Calculated properties

Nb5Si2Sb (space group I4/mcm)
functional: r²SCAN
4d orbital population per Nb atom (occupied states): 4.4
centroid of the occupied Nb 4d PDOS (EF = 0): -2.68 eV
3p orbital population per Si atom (occupied states): 2.8
centroid of the occupied Si 3p PDOS (EF = 0): -4.10 eV
5s orbital population per Sb atom (occupied states): 1.3
centroid of the occupied Sb 5s PDOS (EF = 0): -11.10 eV

HfV2 (space group I4/mmm)
functional: r²SCAN
5d orbital population per Hf atom (occupied states): 3.2
centroid of the occupied Hf 5d PDOS (EF = 0): -1.85 eV
3d orbital population per V atom (occupied states): 3.9
centroid of the occupied V 3d PDOS (EF = 0): -1.62 eV

C10H14N2O2S (space group P-1)
functional: r2SCAN+rVV10
2p orbital population per C atom (occupied states): 2.9
carbon 2p band centre (filled states only, valence band top at zero): -4.28 eV
1s orbital population per H atom (occupied states): 0.6
hydrogen 1s band centre (filled states only, valence band top at zero): -4.87 eV
2p orbital population per O atom (occupied states): 4.8
oxygen 2p band centre (filled states only, valence band top at zero): -3.51 eV

Ni2P (space group Pnma)
functional: r²SCAN
3d orbital population per Ni atom (occupied states): 8.8
centroid of the occupied Ni 3d PDOS (EF = 0): -2.73 eV
3p orbital population per P atom (occupied states): 3.9
centroid of the occupied P 3p PDOS (EF = 0): -6.03 eV

YAsSe (space group I4/mmm)
functional: r²SCAN
4d orbital population per Y atom (occupied states): 1.9
4s orbital population per As atom (occupied states): 1.7
centroid of the occupied As 4s PDOS (EF = 0): -10.52 eV
4p orbital population per As atom (occupied states): 3.4
centroid of the occupied As 4p PDOS (EF = 0): -2.83 eV
4p orbital population per Se atom (occupied states): 4.6

Y3In4 (space group R-3)
functional: r²SCAN
4d orbital population per Y atom (occupied states): 2.1
centroid of the occupied Y 4d PDOS (EF = 0): -1.93 eV
5s orbital population per In atom (occupied states): 1.2
centroid of the occupied In 5s PDOS (EF = 0): -5.70 eV
5p orbital population per In atom (occupied states): 2.1
centroid of the occupied In 5p PDOS (EF = 0): -2.34 eV

C24H24N10O2Pd (space group P-1)
functional: r2SCAN+rVV10
2p orbital population per N atom (occupied states): 3.6
nitrogen 2p band centre (filled states only, valence band top at zero): -4.46 eV
1s orbital population per H atom (occupied states): 0.6
hydrogen 1s band centre (filled states only, valence band top at zero): -6.97 eV

Pt3Ag2 (space group Cm)
functional: r²SCAN
5d orbital population per Pt atom (occupied states): 9.0
centroid of the occupied Pt 5d PDOS (EF = 0): -2.87 eV
4d orbital population per Ag atom (occupied states): 9.8
centroid of the occupied Ag 4d PDOS (EF = 0): -4.43 eV